DFT results

Within r2SCAN+rVV10, monoclinic InHgY3Br12 (C2) is found to have a volume of 34.8 Å³ per atom.

Within r2SCAN+rVV10, BiZnSeBr3 (P3m1) is found to have a hole mass in the heaviest direction of 2.11 mₑ, a density-of-states mass of the holes of 4.02 mₑ, a holes' distance to the next band at their edge of 0.94 eV, a holes' least distance to the next band, among the states near their edge of 0.73 eV and a mean hole mass within the layers of 1.11 mₑ.